1. hexagonal La2O3 [P-3m1], F on O's site next to Si on La's site, charge +1, spin 1/2, on the O site with 6 La at a mean 2.73 Å, about C1 symmetry, nucleus: La with 7 O at 2.32 to 2.88 Å, 3.76 Å from the atom with the most spin: r2SCAN on HSE06 geometries (remark: hardly checked against measurements for such a metal; this charge is never the stable one; the cell is far too small for this state; the orbital term is left out, and may be large; the isotropic part lacks core polarization) ¹³⁹La isotropic hyperfine coupling constant 60.2 MHz, lanthanum-139 axial hyperfine parameter b (with A∥ = a + 2b) 4.49 MHz